Computed values

Compound, Space group, Case, Functional, Result
Ru3AlNi2, "P3m1, No. 156", -, LDA (VWN), density of electronic states g(E) within roughly 0.2 eV on either side of the Fermi level 0.823 states/eV per atom
TaCoCuAl, "Pmm2, No. 25", -, PBEsol, density of electronic states g(E) within roughly 0.2 eV on either side of the Fermi level 0.677 states/eV per atom; mean Fermi velocity ⟨vF⟩ 3.186 10⁵ m/s; Drude plasma energy ħω_p averaged over directions 4.474 eV; mean ρ0 × λ over crystal directions 10.40 10⁻¹⁶ Ω m²
SrCuZn2Sn, "Imm2, No. 44", in the SrAuZn2Sn lattice, HSE06, density of electronic states g(E) within roughly 0.2 eV on either side of the Fermi level 0.415 states/eV per atom
Co4ZrTaSi4, "Cmmm, No. 65", (001)-plane biaxial strain: -1.6%, HSE06, density of electronic states g(E) within roughly 0.2 eV on either side of the Fermi level 0.283 states/eV per atom; strain energy per atom 10.42 meV/atom; ⟨σ∥⟩ (tension positive) -8.466 GPa
LiMgIrSn, "F-43m, No. 216", -, OFR2, density of electronic states g(E) within roughly 0.2 eV on either side of the Fermi level 0.411 states/eV per atom; mean Fermi velocity ⟨vF⟩ 7.675 10⁵ m/s
Zr6WPt, "I4/mmm, No. 139", uniaxially strained by -0.8% along [110], AM05, density of electronic states g(E) within roughly 0.2 eV on either side of the Fermi level 1.150 states/eV per atom
NbCd3, "Pm-3m, No. 221", in the NbIr3 lattice, HISS, density of electronic states g(E) within roughly 0.2 eV on either side of the Fermi level 0.246 states/eV per atom; mean Fermi velocity ⟨vF⟩ 7.224 10⁵ m/s
V2SSeTe2, "R3m, No. 160", in the Zr2SSeTe2 lattice, HSE06, density of electronic states g(E) within roughly 0.2 eV on either side of the Fermi level 0.425 states/eV per atom; spin polarization around the Fermi energy 58.55 %; maximum site-projected spin moment 1.997 μB
L12 TiCo3, "Pm-3m, No. 221", -, SOGGA, density of electronic states g(E) within roughly 0.2 eV on either side of the Fermi level 1.324 states/eV per atom; mean Fermi velocity ⟨vF⟩ 2.306 10⁵ m/s; spin polarization around the Fermi energy -42.54 %; maximum site-projected spin moment 0.932 μB
BaZn3Si, I4mm, -, rev-vdW-DF2, density of electronic states g(E) within roughly 0.2 eV on either side of the Fermi level 0.400 states/eV per atom
HfTiCN, "I41md, No. 109", in the HfZrCN lattice, r2SCAN, density of electronic states g(E) within roughly 0.2 eV on either side of the Fermi level 0.336 states/eV per atom
NbNi2Si2, "P4/mbm, No. 127", -, LDA (VWN), density of electronic states g(E) within roughly 0.2 eV on either side of the Fermi level 0.613 states/eV per atom